Calculated properties

Crystal; Method; Remark; Calculated insulator gap [eV]
amorphous Pr0.7Al0.3O1.5 on Ge7Sn; dielectric-dependent PBE0; "a learned potential made the glass; this method failed its lab check; 4f levels left out"; 5.347